Task: estimate the MACE-MPA-0 (machine-learned potential) result for AuAg3 (I4/mmm) (-2% biaxial strain in the (001) plane) (remark: without LO-TO splitting).
Answer: top optical phonon 144 cm-1

Task: estimate the r2SCAN meta-GGA result for MgAgCl3 (P-31m) (+1.2% biaxial strain in the (11-20) plane) (remark: without LO-TO splitting).
Answer: top optical phonon 296 cm-1

Task: estimate the DFT (PBEsol) result for V4AuAlC2 (P-6m2) (remark: without LO-TO splitting).
Answer: top optical phonon 728 cm-1

Q: What does HSE06 hybrid DFT give for ordered Sn0.5Si0.5P (I-42d) (remark: without LO-TO splitting)?
A: The top optical phonon is 500 cm-1.

Q: What does MACE-MPA-0 (machine-learned potential) give for Pb4ZnSe2Te3 (R3m) (on the lattice of Pb4CdSe2Te3) (remark: without LO-TO splitting)?
A: The top optical phonon is 149 cm-1.

Task: estimate the PET-OMat-S (machine-learned potential) result for BaIrNiCu (R3m) (-0.8% biaxial strain in the (0001) plane) (remark: without LO-TO splitting).
Answer: top optical phonon 239 cm-1

Q: What does HSEsol give for GdSnN (P4/nmm) (remark: without LO-TO splitting)?
A: The top optical phonon is 539 cm-1.

Task: estimate the r2SCAN meta-GGA result for RbLi2VO4 (I-42m) (on the lattice of KLi2VO4) (remark: without LO-TO splitting).
Answer: top optical phonon 847 cm-1